First-principles data

Formula, Case, Theory, Remark, Result
bare monoclinic ZrO2(001) slab, "etch step (*Cl)3(*O)(*OH)ZrCl → the surface without it + ZrCl4(g) (ZrCl4 leaving; once the site has reacted with 4 HCl), 1.07 nm² surface cell", rev-vdW-DF2//r2SCAN+rVV10, "not checked against measurements; the surface is metastable, as it has a lower form", reaction energy to separated products 2.24 eV
pristine Mo(110), "surface Mo atom (bonded to 10 Mo, and to Ti and I of the adsorbate; level with the adsorbate-free surface's top heavy atom; one of 2 alike) beside intact adsorbed TiI4, surface concentration Γ = 0.89 nm⁻²", r2SCAN+rVV10, "partly dissociated, with a bond stretched by over 18%; at best metastable, as a reacted form is lower", smallest bonded Mo–Mo distance 2.61 angstrom; maximum bond distance r_max(Mo–Mo) 3.20 angstrom; bond length between surface Mo and adsorbate Ti 2.52 angstrom; bond length between surface Mo and adsorbate I 2.93 angstrom
periclase (MgO), "Ag-for-Mg substitution (Ag_Mg), charge +2, spin 1/2, about D4h symmetry", HSE06, -, combined contribution of all silver atoms to the net spin magnetisation 0.31 electrons; combined contribution of all magnesium atoms to the net spin magnetisation 0.00 electrons; combined contribution of all oxygen atoms to the net spin magnetisation 0.69 electrons
the reaction Si2H6* → SiH3SiH2* + H* on Ni/Si-terminated NiSi(111) precovered with 1.9 Me-amd per nm², "1.54 nm² cell, Me-amd: N,N'-dimethylacetamidinate", rev-vdW-DF2, "this method missed its lab check on clean surfaces' barriers; an adsorbed state may be short-lived; the layer rearranges into a higher form than its reference, and a lower one may exist; the search may have missed a lower arrangement of the layer; getting through the layer probably has a higher barrier", "ETS − EIS, with the adsorbed reactant as initial state 0.21 eV"
"4H-SiC(0001), with one H on each top Si atom", "band of the rock of CH3 bonded to N (mixed with the antisymmetric deformation of CH3 bonded to N; the highest in wavenumber of 3 such; 3 modes per cell) at the reacting site after the step Si-H* + Hf(NMe2)4 → Si-Hf(NMe2)3* + HNMe2, 1.0 nm² cell", rev-vdW-DF2, not checked against measurements; the product may have lower forms, absolute IR intensity A per cell (E-field perpendicular to the surface) 5.3 km/mol
bilayer of GaSe-type Ga2SSe (Se-Ga-Ga-S from the bottom) on HfS2 in AbC CbbC stacking, "atomic planes listed from the bottom, A/B/C for anions, layers strained to share one in-plane unit cell", HSE06-D3(BJ) on r2SCAN+rVV10 geometries, "not checked against measurements; sensitive to the layer spacing, which this method didn't relax", energy relative to AbC AccA stacking 102.85 meV per unit cell
a-GaZnO (Ga:Zn = 5:1), "O atom (bonded to 2 Ga and 1 Zn; 3.96 Å from the defect) at interstitial H (charge -1; as H on metal; nearest metals Zn at 1.6 Å, Ga at 1.8 Å, Ga at 2.7 Å, Ga at 2.8 Å and Ga at 2.8 Å)", r2SCAN, "not checked against measurements; a learned potential made the glass; usually not the lowest form at this charge; without the cell's charged background, about 0.2 eV higher per unit of positive charge; with the core hole its sign may differ", initial-state ΔBE(O 1s) vs. the O mean in the defect-free film -0.05 eV; initial-state ΔBE(O 1s) vs. the same atom without the defect 0.01 eV
"aqueous cleavage of the Zn-O bond of Zn(OH)(H2O)2-OZn(OH)(H2O)2 (a cluster model of an oxide of In, Ga, Zn or Sn, such as IGZO or ITO) by NH2OH (by its O)", "plus 3 explicit H2O, etchant conc. 1 M, route beginning with attachment of the incoming group to the metal", ωB97M-V/C-PCM//B3LYP-D4, "this method missed its lab check; the metal has fewer neighbors than in many solids, so may react far more easily than its film; the metal may hold too few waters; ωB97M-V's barriers on metals are below measured ones; forms with a further bridge, which can be much lower, were left out", "log10 k (Eyring, per bond, k in s⁻¹, 25 °C, 1 M etchant) 6.2"